formula	symmetry	functional	remark	mixing energy relative to CsMgCuSe2 and CsMgAgSe2 in the Cmme structure [meV atom⁻¹]
monoclinic Cs2Mg2CuAgSe4	C2/m	DFT-LDA	doubtful: the cell and its end members may not have kept one structure	-0.884